mTASK run on (001) rock-salt strontium polonide surface, film thickness 10.1 Å finished: electron affinity = 0.9 eV